Q: What does r2SCAN give for La3CrWO6S3 (P63/m, No. 176)?
A: The magnetization M is 0.00 μB per atom.

Task: estimate the r2SCAN result for Nb5VMn4 (P4/mmm).
Answer: magnetization M 0.00 μB per atom

Task: estimate the r2SCAN result for Na5CeO5 (C2/m).
Answer: magnetization M 0.09 μB per atom

Q: What does r2SCAN give for NaNp5S8 (I-4, No. 82)?
A: The magnetization M is 0.00 μB per atom.

Q: What does r2SCAN give for CaYNi4 (F-43m)?
A: The magnetization M is 0.05 μB per atom.

Task: estimate the r2SCAN result for V2WPt5 (Pbam).
Answer: magnetization M 0.00 μB per atom

Task: estimate the r2SCAN result for Zr2RuZn3 (R-3m, No. 166).
Answer: magnetization M 0.19 μB per atom

Task: estimate the r2SCAN result for GdAg2Zn3 (P6/mmm, No. 191).
Answer: magnetization M 0.00 μB per atom

Q: What does r2SCAN give for Rb2NaPbF6 (I4/m, No. 87)?
A: The magnetization M is 0.00 μB per atom.

Task: estimate the r2SCAN+U+rVV10 result for MnH2I4 (P-1, No. 2).
Answer: magnetization M 0.00 μB per atom

Q: What does r2SCAN+rVV10 give for KNa2HfCl8 (P2/m)?
A: The magnetization M is 0.00 μB per atom.

Q: What does r2SCAN+U give for AgNi(O2)2 (P-1, No. 2)?
A: The magnetization M is 0.00 μB per atom.